DFT results

trigonal PdHfGe (#157), antimony-for-germanium substitution (next to 6 Hf and 3 Pd), site fraction 1/9; DFT-r2SCAN; substitution energy E_sub 0.76 eV
Cd5Zn3Se6Te2 (R3m), In substituting for Zn (site 1 of 3), 1 in 9; MACE-MPA-0 (machine-learned potential); substitution energy E_sub 0.52 eV
cubic chromium (Cr) (#223), substitutional scandium (12-fold site), site fraction 1/32; DFT-HSE06; substitution energy E_sub 2.87 eV
hexagonal Ta4C2SbAs (#187), silicon-for-arsenic substitution, site fraction 1/4; DFT-HSE06; substitution energy E_sub 0.53 eV
tetragonal InPd6Ti (#123), vanadium-for-titanium substitution, site fraction 1/4; r2SCAN+rVV10; substitution energy E_sub 1.68 eV
BaPo (Fm-3m), Rb substituting for Ba, 1 in 16; r2SCAN+D3(BJ)-ATM; substitution energy E_sub 2.79 eV
trigonal ordered Cd0.625Zn0.375S (#156), indium-for-cadmium substitution (site 2 of 5), site fraction 1/15; DFT-r2SCAN; substitution energy E_sub 1.12 eV
hcp nickel (#194), substitutional gold, site fraction 1/36; DFT-PBEsol; substitution energy E_sub 0.68 eV
monoclinic VTi2HfO8 (#8), sulfur-for-oxygen substitution (site 2 of 8), site fraction 1/32; DFT-PBEsol; substitution energy E_sub 4.30 eV
chalcopyrite cadmium tin arsenide, gallium-for-tin substitution, site fraction 1/8; DFT-PBEsol; substitution energy E_sub 0.08 eV
tetragonal ZrNiGeAs (#129), aluminum-for-nickel substitution, site fraction 1/8; PET-OMat-S (machine-learned potential); substitution energy E_sub 0.21 eV
orthorhombic CoGd2BaO5 (#71), copper-for-cobalt substitution, site fraction 1/4; DFT-PBEsol; substitution energy E_sub 0.30 eV
trigonal ordered Hf0.5Zr0.5SnSe4 (#164), arsenic-for-selenium substitution (site 2 of 4), site fraction 1/24; rev-vdW-DF2 (remark: doubtful); substitution energy E_sub 1.51 eV
rhombohedral SnSb3 (#166), lead-for-antimony substitution, site fraction 1/24; BEEF-vdW (remark: doubtful: it includes the strain energy of another functional's geometry); substitution energy E_sub 0.46 eV
hexagonal BaTiO3 (P63/mmc), Sc substituting for Ti (site 1 of 2), 1 in 6; DFT-HSE06 (remark: doubtful: it includes the strain energy of another functional's geometry); substitution energy E_sub 1.83 eV
monoclinic Sn3Pb3SeTe5 (#10), bismuth-for-lead substitution (next to 6 Te), site fraction 1/6; optB86b-vdW (remark: doubtful: it includes the strain energy of another functional's geometry); substitution energy E_sub 0.89 eV